First-principles data

r²SCAN ΔSCF on r²SCAN+rVV10 geometries gives a C atom (bonded to 3 H and In; C-In 2.18 Å; one of 2 alike) of intact adsorbed InMe3 on OH-terminated amorphous SiO2 (4.1 OH nm⁻²) (surface coverage 0.69 nm⁻²) (remark: not checked against measurements; one small patch, and a learned potential made the glass; the surface is metastable, as it has a lower form) a core-level C 1s binding-energy shift (relative to C bonded to 3 H and In in gaseous InMe3) of -0.34 eV, an initial-state part of the C 1s shift (relative to C bonded to 3 H and In in gaseous InMe3) of 0.34 eV and a final-state (screening) part of the C 1s shift (relative to C bonded to 3 H and In in gaseous InMe3) of -0.68 eV.